DFT (PBEsol) gives the band of the O-H stretch of hydrogen-bonded OH bonded to Ga and In (the higher in wavenumber of 2 such; one mode per cell) at the reacting site before the step O-SiH2(NEt2)* + H2O → O-SiH2(OH)* + HNEt2 (earlier: SiH2(NEt2)2 binds at O-H and loses NEt2 as HNEt2) on amorphous InGaZnO₄ with a surface OH density of 6.9 nm⁻² (1.2 nm² cell) (remark: one small patch, and a learned potential made the glass) a mean bond length ⟨r⟩ of the stretching bonds of 0.999 Å. r2SCAN+rVV10 gives the band of the Si-O stretch of OH bonded to Si (one mode per cell) at the reacting site after the step O-HfCl(OH)2* + H2O → O-Hf(OH)3* + HCl (earlier: HfCl4 binds at O-H and loses Cl as HCl, then H2O replaces the grafted group's Cl with OH, releasing HCl (twice)) on hydroxylated α-cristobalite SiO₂(101) (single silanols, 4.9 OH/nm²) (1.6 nm² cell) (remark: the product may have lower forms) a mean bond length ⟨r⟩ of the stretching bonds of 1.616 Å and a Cartesian force constant of the bonded pair projected onto the bond axis of 28.1 eV/Å². DFT (PBEsol) predicts that the band of the Si-O stretch of O bonded to three Al and Si (mixed with the symmetric Al-O stretch of O bonded to three Al and Si; one mode per cell) at the reacting site after the step SiMe3Cl → SiMe3* + Cl* on bare α-Al2O3(0001) (1.4 nm² cell) (remark: other bonds also changed, which the equation doesn't show; the product may have lower forms) has a mean bond length ⟨r⟩ of the stretching bonds of 1.744 Å. r2SCAN+rVV10 predicts that the band of the C-H stretch of CH2 bonded to two C (the highest in wavenumber of 3 such; 2 modes per cell) at the reacting site after the step Ru(EtCp)2 → C14H17Ru* + H* (Ru(EtCp)2 dissociates at a C-H bond of an ethyl's CH3) on Ir(111), with a quarter layer of O in fcc hollows (2×2) (1.0 nm² cell) (remark: the product may have lower forms) has a mean bond length ⟨r⟩ of the stretching bonds of 1.099 Å and a Cartesian force constant of the bonded pair projected onto the bond axis of 28.5 eV/Å². r2SCAN+rVV10 predicts that the band of the antisymmetric N-H stretch of hydrogen-bonded NH2 bonded to Hf and Si (one mode per cell) at the reacting site after the step N-H* + HfCl4 → N-HfCl3* + HCl on β-Si3N4(0001) with 6.0 NH2 and 6.0 NH per nm² (1.5 nm² cell) (remark: the product may have lower forms) has a mean bond length ⟨r⟩ of the stretching bonds of 1.019 Å, a Cartesian force constant of the bonded pair projected onto the bond axis of 38.7 eV/Å² and a H-bond length d(H···N) of 2.11 Å. rev-vdW-DF2 predicts that the band of the Mo-Cl stretch of Cl bonded to Mo (mixed with the skeletal bend at Mo bonded to Cl and three O; one mode per cell) at the reacting site before the step O-H* + O-MoO2Cl* → (O)2MoO2* + HCl (earlier: MoO2Cl2 binds at O-H and loses Cl as HCl) on (2×1)-reconstructed Si(100) surface with each dimer capped by one OH and one H and all OH on the same side of the row (1.2 nm² cell) has a mean bond length ⟨r⟩ of the stretching bonds of 2.263 Å. r2SCAN+rVV10 gives the band of the C-C stretch of CH3 bonded to C (the lower in wavenumber of 2 such; one mode per cell) at the reacting site after the step AlMe2(OiPr) → AlMe(OiPr)* + Me* on Ru(0001) (clean) (1.0 nm² cell) (remark: the product may have lower forms) a mean bond length ⟨r⟩ of the stretching bonds of 1.516 Å, a Cartesian force constant of the bonded pair projected onto the bond axis of 18.3 eV/Å² and a relative contribution of the named vibration to the band of 58 %. rev-vdW-DF2 predicts that the band of the O-H stretch of hydrogen-bonded OH bonded to two La (one mode per cell) at the reacting site before the step O-H* + HfCl4 → O-HfCl3* + HCl on hydroxyl-covered (0001) facet of hexagonal-phase La₂O₃ (10.0 OH/nm²) (1.2 nm² cell) (remark: one of several forms of this termination) has a mean bond length ⟨r⟩ of the stretching bonds of 0.980 Å. DFT (PBEsol) gives the band of the Mo-O stretch of O bonded to Mo (the higher in wavenumber of 2 such; one mode per cell) at the reacting site after the step S-H* + MoO2Cl2 → S-MoO2Cl* + HCl on (2×1)-reconstructed Ge(100) surface with each dimer capped by one SH and one H and all SH on the same side of the row (1.3 nm² cell) (remark: the product may have lower forms) a mean bond length ⟨r⟩ of the stretching bonds of 1.687 Å. r2SCAN+rVV10 gives the band of the Ga-N stretch of NH2 bonded to Ga (mixed with the torsion of NH2 bonded to Ga; 11 modes per cell) on GaN(0001) with three NH₂ and one NH₃ per four surface Ga atoms (one adsorbate on each) (1.0 nm² cell) (remark: the slab has an unscreened polarization field) a mean bond length ⟨r⟩ of the stretching bonds of 1.921 Å, a Cartesian force constant of the bonded pair projected onto the bond axis of 11.2 eV/Å² and a relative contribution of the named vibration to the band of 75 %. rev-vdW-DF2 gives the band of the Al-O stretch of OH bonded to Al (mixed with the bend of OH bonded to Al; motion of the slab's own bonds; 4 modes per cell) at the reacting site before the step O-H* + MoO2Cl2 → O-MoO2Cl* + HCl on (10-10) surface of AlN with one OH group bonded to each outermost aluminum and one hydrogen atom to each outermost nitrogen (0.9 nm² cell) a mean bond length ⟨r⟩ of the stretching bonds of 1.752 Å. DFT (PBEsol) predicts that the band of the S-H stretch of weakly hydrogen-bonded SH bonded to Zn (one mode per cell) on zinc-blende ZnS(110), with one H2S for each top Zn, a third of them split into SH and H (1.2 nm² cell) has a mean bond length ⟨r⟩ of the stretching bonds of 1.370 Å. DFT (PBEsol) gives the band of the symmetric Mo-N stretch of NH2 bonded to two Mo (one mode per cell) at the reacting site after the step NH3 → NH2* + H* (NH3 dissociates at a bond to H) on Mo(110) (clean) (1.1 nm² cell) (remark: the product may have lower forms) a mean bond length ⟨r⟩ of the stretching bonds of 2.153 Å. r2SCAN+rVV10 predicts that the band of the antisymmetric Si-C stretch of CH3 bonded to Si (mixed with the rock of CH3 bonded to Si; 2 modes per cell) at the reacting site after the step O-H* + SiMe3(NMe2) → O-SiMe3* + HNMe2 on Si₀.₅Ge₀.₅(100) in which the dimer Si carries OH and the dimer Ge carries H, alternating sides along the row (1.2 nm² cell) (remark: one random arrangement of the alloy; the product may have lower forms) has a mean bond length ⟨r⟩ of the stretching bonds of 1.862 Å, a Cartesian force constant of the bonded pair projected onto the bond axis of 15.0 eV/Å² and a relative contribution of the named vibration to the band of 61 %. r2SCAN+rVV10 gives the band of the Hf-O stretch of O bonded to Hf and Mo (mixed with the antisymmetric Hf-O stretch of OH bonded to two Hf; one mode per cell) at the reacting site after the step O-H* + MoO2Cl2 → O-MoO2Cl* + HCl on hydroxylated m-HfO₂(001) with 7.6 bridging OH/nm² (1.1 nm² cell) (remark: the product may have lower forms) a mean bond length ⟨r⟩ of the stretching bonds of 2.277 Å and a Cartesian force constant of the bonded pair projected onto the bond axis of 0.8 eV/Å². rev-vdW-DF2 predicts that the band of the Hf-O stretch of O bonded to Hf and Zn (one mode per cell) at the reacting site after the step O-H* + HfCl4 → O-HfCl3* + HCl on hydroxyl-covered wurtzite-type ZnO(0001) with 5.6 bridged OH groups per nm² (1.1 nm² cell) (remark: the slab has an unscreened polarization field; the product may have lower forms) has a mean bond length ⟨r⟩ of the stretching bonds of 1.865 Å.